DFT results

| Compound | Symmetry | Case | Functional | Remark | E − E(P-62m) [meV atom⁻¹] |
|---|---|---|---|---|---|
| PdYMg | P63/mmc | - | HSE06 | doubtful: it includes the strain energy of another functional's geometry | 81.57 |
| Zn5Ag | P4/mmm | - | PBEsol+D3(BJ) | doubtful: it includes the strain energy of another functional's geometry | 56.43 |
| IrZrSi | P21/m | - | PET-OMAD-S (machine-learned potential) | - | -12.42 |
| zinc-blende CaAs | - | - | r2SCAN+D3(BJ) | doubtful: it includes the strain energy of another functional's geometry | 945.9 |
| Ca2In | Cmcm | - | r2SCAN+rVV10 | doubtful: it includes the strain energy of another functional's geometry | 94.35 |
| HfIrSn | F-43m | - | LAK | doubtful: it includes the strain energy of another functional's geometry | -61.68 |
| KS | P63/mmc | initial structure: wurtzite | AM05 | doubtful: it includes the strain energy of another functional's geometry | 736.3 |
| NiCoAs | F-43m | - | TPSS | doubtful: it includes the strain energy of another functional's geometry | 60.47 |